First-principles data

Compound & Symmetry & Case & Theory & Remark & Result \\
\hline
α-cristobalite SiO2(101) bearing 4.9 Si-H bonds per nm² & - & C atom (in C5H9O2; bonded to 2 C and O) of reacted acetylacetone (enol) (turned into C5H9O2 (with H from the slab, on Si)), surface coverage 0.61 nm⁻² & PBEsol ΔSCF on r²SCAN+rVV10 geometries & not checked against measurements; other products may be lower & C 1s binding energy shift vs. gas-phase acetylacetone (reference C bonded to O and 2 C, bond lengths to non-H atoms 1.31, 1.38 and 1.49 Å) -1.42 eV \\
wurtzite gallium nitride & P6_3mc & Ca-F pair (Ca_Ga–F_i), charge -2, Cs symmetry, local vibrational mode: the 5th highest of 8 found about its light atoms, mostly of atoms other than the defect's F, in a phonon gap & r²SCAN & its lab check passed, but had no case like this; further local modes may be missing & harmonic wavenumber shift Δν for ¹⁵N-for-¹⁴N substitution at one nitrogen atom 2.40 Å from the defect's fluorine -5.4 1/cm \\
amorphous InGaZnO4 & - & O atom (bonded to 2 In and 1 Zn; 3.57 Å from the defect) at interstitial H (charge +1; as a hydroxyl; nearest metals In at 2.5 Å, Zn at 2.5 Å, Zn at 2.5 Å, Ga at 2.8 Å and Zn at 3.1 Å) & r²SCAN & not checked against measurements; a learned potential made the glass; without the cell's charged background, about 0.2 eV higher per unit of positive charge; with the core hole its sign may differ & O 1s binding energy shift in the initial-state approximation, relative to the O mean in the pristine film -0.73 eV; initial-state chemical shift of the O 1s XPS binding energy from the same atom's defect-free value 0.05 eV \\
F at the CSL interface of Ru(0001) with two graphene layers & - & solute density one per 0.82 nm², 13:16 coincidence cell, 13.9° rotation, graphene strained by -1% and -1% & rev-vdW-DF2 & not checked against measurements; an idealized interface, with no sites tried inside the graphene & solute binding energy at the most stable site relative to a substitutional site in bulk Ru, negative if bound -3.26 eV \\
amorphous Ga-Zn-O with Ga:Zn = 1:5 & - & Zn atom (bonded to 4 O; 3.90 Å from the defect) at interstitial H (charge -1; as a hydroxyl; nearest metals Zn at 2.4 Å, Zn at 2.5 Å, Zn at 2.6 Å, Zn at 2.6 Å and Zn at 2.8 Å) & r²SCAN & not checked against measurements; a learned potential made the glass; it may ionize in a larger cell; metals trap two of the electrons, and in HSE06 such forms are almost never as stable as charge +1; includes a lasting rearrangement of the glass; without the cell's charged background, about 0.2 eV higher per unit of positive charge; with the core hole its sign may differ & Zn 1s binding energy shift in the initial-state approximation, relative to the Zn mean in the pristine film 0.18 eV; initial-state chemical shift of the Zn 1s XPS binding energy from the same atom's defect-free value 0.35 eV \\
amorphous In-Ga-Zn-O (In:Ga:Zn = 3:2:1) & - & O atom (bonded to 1 In and 2 Ga; 1.68 Å from the defect) at an O vacancy holding two H (charge +2; as one H on metal and a hydroxyl; the missing O was bonded to 3 In and 1 Ga; nearest metals In at 2.1 Å, In at 2.2 Å, Ga at 2.4 Å, In at 2.4 Å and Ga at 3.7 Å) & r²SCAN & such values missed their lab check; a learned potential made the glass & ¹⁷O QCC (C_Q) -3.65 MHz; η (EFG) 0.86 \\
(0001) face of ruthenium with 25% of its hcp hollows filled by oxygen in a 2×2 superstructure & - & C atom (bonded to H and 2 C, and to Ru of the surface; one of 2 alike) of intact adsorbed Pt(MeCp)Me3, surface coverage 0.99 nm⁻² & r²SCAN ΔSCF on r²SCAN+rVV10 geometries & not checked against measurements; partly dissociated, with a bond stretched by over 18% & core-level C 1s binding-energy shift (relative to C bonded to H, 2 C and Pt in gaseous Pt(MeCp)Me3, a mean over 2 such atoms, after adding the adsorbate-free surface's work function) -1.52 eV; initial-state part of the C 1s shift (relative to C bonded to H, 2 C and Pt in gaseous Pt(MeCp)Me3, a mean over 2 such atoms, after adding the adsorbate-free surface's work function) 0.88 eV; final-state (screening) part of the C 1s shift (relative to C bonded to H, 2 C and Pt in gaseous Pt(MeCp)Me3, a mean over 2 such atoms, after adding the adsorbate-free surface's work function) -2.40 eV \\
cubic boron nitride & - & C-C pair (C_B–C_B), charge +1, spin 1/2, about Cs symmetry, nucleus: C with 3 N at 1.45 Å, part of the defect and with the most spin & r²SCAN on HSE06 geometries & in a test radical the isotropic part was over 25% off the all-electron value & ¹³C isotropic hyperfine parameter a_iso 258 MHz; axial component b of the carbon-13 hyperfine tensor (A∥ = a + 2b) 81.7 MHz \\
amorphous In-Zn oxide (In:Zn = 1:5) & - & O atom (neighbours Zn at 1.94 Å (which has 4 O), Zn at 1.97 Å (5 O), Zn at 2.10 Å (5 O), In at 2.12 Å (6 O)), defect-free, quenched sample 2, 1 eV broadening, energy scale calibrated to ZnO's measured peak & r²SCAN with half a core hole & not checked against measurements; a learned potential made the glass & O K-edge peak absorption cross section (single peak) 1.13 Mb \\
aqueous oxidation of the Ge-H bond of Ge(GeH3)3-H (a cluster model of germanium) by peracetic acid with HF & - & 1 mol dm⁻³ preassociated etchant, 3 further water molecules treated explicitly, oxidation in one elementary step & ωB97M-V/C-PCM//B3LYP-D4 & this method missed its lab check; probably too high, as this functional overestimates saddles with a long O-O bond & G(TS) − G(separated reactants) at 25 °C for forming Ge-O and H-O while breaking Ge-H and O-O 136.6 kJ mol⁻¹ \\
monoclinic gallium oxide & - & S-O pair (S_O–O_i), ground-state configuration in each charge state & r²SCAN & the pair may not be bound; not checked against measurements & lowest of the three principal elastic dipole components, charge -2, Fermi level pinned to the VBM (positive = lattice dilation) 31.9 eV; intermediate principal double-force moment of the defect (elastic dipole, positive = expansive), charge -2, Fermi level at the top of the valence band 36.7 eV; largest principal value of the elastic dipole tensor in charge state -2 with the Fermi level at the VBM (positive for lattice expansion) 40.0 eV \\
bare InAs(110) surface & - & neutral Sn atom on In's site, surface cell area 1.57 nm² & HSE06-D3(BJ)//r²SCAN+rVV10 & r2SCAN+rVV10 missed its lab check; may include the trapping of the dopant's carrier & E(top layer) − E(layer 6) -0.72 eV; energy change on moving the atom from the sixth layer to the second layer -0.16 eV; segregation energy from the 6th to the 3rd atomic layer, negative if favorable -0.07 eV; E(layer 4) − E(layer 6) -0.01 eV \\
monoclinic (P21/c) ZrO2 with N on 3.12% of the anion sites and compensating vacancies on 1.56% of the O sites & - & clamped to the polar phase's (111) plane at 0% biaxial strain, in its own lowest orientation, Zr32O61N2 cell & HSE06 on r²SCAN+rVV10 geometries & not checked against measurements; the monoclinic phase is strongly distorted & HOMO energy relative to the polar Pca2_1 film, anion-aligned 0.10 eV; conduction-band-minimum shift from the polar Pca21 film's value, anion-aligned 0.12 eV \\
CF2C(O)CHC(CF3)O* → CF3C(O)CHC(CF)O* + F*, Al/Cu-terminated η2-CuAl(001), axes b < c < a & - & - & optB88-vdW//rev-vdW-DF2 & the same calculation in rev-vdW-DF2 missed its lab check; no saddle, as the path falls straight to the products & energy barrier of the proposed pathway from the adsorbed reactant 0.04 eV \\
N_O near the a-SiO2/a-InGaZnO4 interface & - & 6.5 Å into the amorphous InGaZnO4 from interface 1, at a site bonded to 1 Ga + 1 In + 1 Zn, Fermi level at the VBM of amorphous InGaZnO4, against N2 molecules and O2 molecules & HSE & one site in one model; not checked against measurements & E_f (q = +2) 0.14 eV; E_f (q = 0) 4.68 eV; E_f (q = -1) 6.46 eV \\
decomposition of CH3Br* into CH3* and Br* over Si/Ti-terminated TiSi2(131) in the C54 phase (lattice constants ordered a < b < c) & - & - & r²SCAN+rVV10//rev-vdW-DF2 & the same calculation in rev-vdW-DF2 missed its lab check & intrinsic activation energy of the surface step, from the adsorbed reactant 0.53 eV; E_TS − E(gas-phase reactant) -0.53 eV \\
NbCl5 adsorbed on the clean m-HfO2(-111) surface & - & coverage 0.76 per nm², reacted: split into NbCl4 (on Hf and O) and Cl (on Hf), 1 Nb-Cl bond opened & r²SCAN+rVV10 & not checked against measurements; other products may be lower & reactive adsorption energy E_ads vs. gas-phase adsorbate (more negative = stronger binding) -3.68 eV \\
SiHCl2 adsorbed on Si-terminated NbSi2(10-12) precovered with 6.5 Br per nm² & - & 1.53 nm² surface supercell & rev-vdW-DF2 & this method missed its lab check on clean surfaces; the surface itself rearranges & formation energy relative to HCl(g), SiH4(g) and H2(g) -1.34 eV; adsorption energy relative to that on the clean surface (positive = destabilized) 1.14 eV \\
InP (110) surface, bare before adsorption, with 5.4 × 10¹⁴ I atoms/cm² adsorbed & - & surface unit cell of 1.47 nm² & HSE06//r²SCAN+rVV10 & a rebuilt layer, which a real surface needn't reach; r2SCAN+rVV10 missed its lab check on level shifts & E_VBM − E_vac for the upper half of the slab -6.56 eV; conduction band edge of the slab's upper half on the absolute (vacuum) scale -4.77 eV \\
the gas-phase dissociation TaCl4(NiPr2)⁻ → TaCl3(NiPr2)⁻ + Cl & - & - & ωB97M-V//ωB97X-D3(BJ) & not checked against measurements; a ground state's spin is unsure; spin-contaminated & dissociation energy at 0 K 4.54 eV \\
product complex (PC) for the ligand exchange TiHI3(g) + AlH3(g) → TiH2I2(g) + AlH2I(g) & - & spin-zero state & PW6B95-D3(BJ)//ωB97X-D3(BJ) & not checked against measurements & enthalpy at 298 K with respect to the infinitely separated reactants -139.2 kJ mol⁻¹ \\
amorphous In-Zn oxide (In:Zn = 1:1) & - & Zn atom (bonded to 4 O at 1.98 to 2.09 Å), defect-free, quenched sample 6 & r²SCAN & such values missed their lab check; a learned potential made the glass & ⁶⁷Zn quadrupolar coupling constant C_Q 25.1 MHz; η (EFG) 0.64 \\
the reaction Cu(P(CH3)3)(acac)* → Cu(P(CH3)3)* + acac* on Al-terminated θ-CuAl2(001) precovered with 8.2 O per nm² & - & 1.83 nm² cell, acac: acetylacetonate & optB88-vdW//rev-vdW-DF2 & the same calculation in rev-vdW-DF2 missed its lab check on clean surfaces' barriers; the surface itself rearranges; the layer rearranges into a lower form than its reference; it may split as it lands; the layer has a lower arrangement that the search missed; the saddle has no imaginary mode on a rigid slab; counts from the reactant's rearranged layer; the search may have missed a lower arrangement of the layer; the saddle is mainly another motion than the bond's breaking & intrinsic activation energy of the surface step, from the adsorbed reactant 0.09 eV \\
Si0.5Ge0.5(100)-(2×1), with one Cl on each dimer atom & - & etch step (*Si)SiCl3 + Cl(g) → *Si• + SiCl4(g) (Cl• breaking the last Si-Si back bond; once the site has reacted with 2 Cl2), at a site where one Si atom starts bonded to Cl at 2.05, Cl at 2.06, Cl at 2.06, Si at 2.46 Å, 1.22 nm² cell & r²SCAN+rVV10 & includes the strain of a crowded layer; one random arrangement of the alloy; without the halogen atom's spin-orbit coupling & difference in zero-point vibrational energy between the transition state and the separated reactants 0.00 eV; zero-point energy change upon adsorption prior to reaction 0.01 eV; zero-point energy correction to the reaction energy, from separated reactants to separated products 0.02 eV \\
rhombohedral Bi3SbTe6 & R-3m & C incorporated on the Te sublattice (C_Te), ordered alloy, 3-fold Bi-coordinated 6c site, mean host bond length 3.07 Å & r²SCAN+rVV10 & this charge state isn't settled & Bader charge on C for defect charge state q = +2 -1.14 e; Bader charge on C for defect charge state q = -1 -1.02 e; Bader charge on C for defect charge state q = -2 -1.21 e \\
3C-SiC (F-43m) with Ti on 3.12% of the C sites (1.5×10²¹ cm⁻³) & - & periodic array of neutral dopants, at the undoped r2SCAN lattice, a competing form, site symmetry -43m & r²SCAN & not checked against measurements & total-energy difference from the preferred dopant configuration with site point group 3m 2.85 eV; mean radius R_1 of the first coordination shell of Ti 2.296 Å; Ti off-center displacement 0.00 Å \\
cubic gallium phosphide & - & vacancy-H pair (V_P–H_i), net charge +2 e & r²SCAN & such values missed their lab check, which had only other elements; one k-point can split like atoms by about 0.3 eV & initial-state Ga 2p BE shift vs. pristine bulk (one atom, 2.0 Å from defect center) 0.41 eV; Ga 2p binding-energy shift from the defect-free crystal in the initial-state approximation (average of 3 atoms 2.9 Å from the defect center) 1.30 eV; P 2p binding-energy shift from the defect-free crystal in the initial-state approximation (average of 3 atoms 3.6 Å from the defect center) 0.44 eV; P 2p binding-energy shift from the defect-free crystal in the initial-state approximation (average of 5 atoms 3.9 Å from the defect center) 0.70 eV; P 2p binding-energy shift from the defect-free crystal in the initial-state approximation (average of 3 atoms 4.1 Å from the defect center) 0.76 eV \\
rock-salt magnesium oxide & - & Na-Ti pair (Na_Mg–Ti_Mg), charge 0, spin 1/2, about Cs symmetry, nucleus: Ti with 6 O at 1.98 to 2.12 Å, part of the defect and with the most spin & HSE & - & N↑ − N↓ in the atom's Voronoi cell 0.889 electrons; integrated s spin density inside the atomic PAW sphere 0.006 electrons; p-orbital spin population in the atom's PAW sphere 0.007 electrons; d-orbital spin population in the atom's PAW sphere 0.862 electrons \\
gaseous Cr(CO)3(PMe3) & - & name: tricarbonyl(trimethylphosphine)chromium & ωB97M-V//ωB97X-D3(BJ) & not checked against measurements; a ground state's spin is unsure & adiabatic ionization energy 5.42 eV \\
the reaction HfF4(g) + 3/2 (CH3)3CNH2(g) → HfN(s) + CH3C(CH2)CH3(g) + 1/2 CH3C(CH3)NH(g) + 1/4 C2H4(g) + 4 HF(g) & - & - & r²SCAN+rVV10//rev-vdW-DF2 & this method missed its lab check, putting depositions too far uphill & ΔE_elec of reaction 5.39 eV; ΔG_rxn (200 °C, each gas at 1 bar) 2.99 eV; ΔG_rxn (300 °C, each gas at 1 bar) 2.54 eV; ΔG_rxn (400 °C, each gas at 1 bar) 2.10 eV \\
N-incorporated SiO2 on 4H-SiC(11-20) & - & C atom (bonded to 1 H at 1.11 Å and 3 Si at 1.94 to 1.99 Å; bonded to the added H; 6.9 Å into the 4H-SiC from the other interface) at interstitial H (charge +1; 7.3 Å into the 4H-SiC from the interface) in a stack & HSE & one small model of the interface & q_C (IAO, ground state) -1.03 e \\
cubic zirconium nitride (ZrN) & Fm-3m & tantalum on a zirconium site at a coherent twin boundary on (111) passing through the cation plane & r²SCAN & - & Bader charge of Ta at the site nearest the fault plane 1.61 e; nearest-neighbour distance of Ta at the site closest to the fault plane 2.282 Å; Bader charge on Ta in the bulk-like region far from the fault 1.98 e; Ta nearest-neighbour distance far from the fault plane 2.238 Å; relaxation volume Ω_rel in the bulk-like region distant from the fault -3.4 Å^3 \\